Calculated properties

NaLiTeF6 (space group P312)
functional: LDA
remark: doubtful: the cell and its end members may not have kept one structure
formation energy referenced to the P312 phases of Li2TeF6 and Na2TeF6: 24.87 meV per atom